DFT results

Calculations on an O atom (of a hydroxyl; neighbours Zn at 1.94 Å (which has 4 O), In at 2.14 Å (6 O), Zn at 2.14 Å (5 O); H at 0.986 Å; 0.99 Å from the defect) at interstitial H (charge +1; as a hydroxyl; nearest metals In at 2.4 Å, Zn at 2.5 Å, Zn at 2.6 Å, In at 2.6 Å and Ga at 2.7 Å) in amorphous InGaZnO4 (1 eV broadening, energy scale calibrated to ZnO's measured peak) with r2SCAN with half a core hole (remark: not checked against measurements; a learned potential made the glass) yield an O K-edge absorption intensity at the top of peak 1 of 2 (as a cross section) of 0.68 Mb and a X-ray absorption cross-section σ at the 2nd of 2 O K-edge peaks of 1.85 Mb.